compound	system	functional	remark	result
the aqueous equilibrium [Au(C2H3N3)(OH)] + C2H2N3⁻ ⇌ [Au(C2H2N3)2]⁻ + H2O	ligand, in any protonation state: 1,2,4-triazole	PBE0-D3(BJ)/SMD//B3LYP-D4 with 12 explicit outer waters	the same calculation in ωB97M-V/SMD missed its lab check; the method's mean absolute error on like measurements is 3.3 log units	log10 K_assoc at T = 25 °C 13.0
the aqueous equilibrium [Mn(C3H4N2)(H2O)5]²⁺ + C3H4N2 ⇌ [Mn(C3H4N2)2(H2O)4]²⁺ + H2O	ligand, in any protonation state: imidazole	PBE0-D3(BJ)/SMD//B3LYP-D4 with no outer waters	the same calculation in ωB97M-V/SMD missed its lab check; the method's mean absolute error on like measurements is 10.0 log units	log10 K_assoc at T = 25 °C 2.4
the aqueous equilibrium [Ce(H2O)8]³⁺ + C5HF6O2⁻ ⇌ [Ce(C5HF6O2)(H2O)6]²⁺ + 2 H2O	ligand, in any protonation state: hexafluoroacetylacetonate	ωB97M-V/SMD//B3LYP-D4 with 12 explicit outer waters	this method missed its lab check; the method's mean absolute error on like measurements is 2.5 log units	log10 K_assoc at T = 25 °C 6.5; standard Gibbs energy of reaction (ΔrG°) at 25 °C -37.3 kJ mol⁻¹
the aqueous equilibrium [CuBr(H2O)4]⁺ + Br⁻ ⇌ [CuBr2(H2O)3] + H2O	-	r2SCAN-D4/SMD//B3LYP-D4 with no outer waters	the same calculation in ωB97M-V/SMD missed its lab check; the method's mean absolute error on like measurements is 10.1 log units	log10 K_assoc at T = 25 °C 7.3